Computed values

1. Hf$_5$CrN$_6$ (C2/m, monoclinic): HSE06 (remark: not the ground state) ΔH$_f$ -1.55 eV per atom